Computed values

Formula, System, Functional, Remark, Result
"hydroxylated α-cristobalite SiO2(101) (single silanols, 4.9 OH/nm²)", "reaction O-Al(OH)(OiPr)* + H2O → O-Al(OH)2* + iPrOH (co-reactant's ligand exchange; following O-H* + AlMe2(OiPr) → O-AlMe(OiPr)* + CH4 and then O-AlMe(OiPr)* + H2O → O-Al(OH)(OiPr)* + CH4; the grafted Al is bonded to one O and one OH of the surface), cell area 1.63 nm²", r2SCAN+rVV10, charges from the smooth valence density, QTAIM charge on the reacting Al atom at the transition state 2.48 e
α-AlF3(11-20), "ligand transfer F* + Hhfac → hfac* + HF, which hands hfac to a top Al atom (originally bonded to 5 F), 1.39 nm² supercell", r2SCAN+rVV10, -, net Bader charge on the reacting Al atom at the saddle point 2.66 e; net Bader charge on the reacting F atom at the saddle point -0.80 e; net Bader charge on the reacting H atom at the saddle point 0.79 e